Cu at the Σ3 (112)[1-10] symmetric tilt grain boundary in fcc Rh, most stable interstitial site, one solute atom per 0.71 nm² by r²SCAN (remark: this method missed its lab check) => ΔE_seg (bulk Rh substitutional reference, negative = exothermic segregation) 1.61 eV